Computed values

LaCN₂F [Cmcm, #63] by DD-RSH-CAM with spin-orbit coupling => calculated excess of the least direct gap over the band gap by DD-RSH-CAM 0.00 eV